Calculated properties

GGA-PBEsol gives K2SnSeTe (space group P21/m) (remark: doubtful) a static k value of 13.6.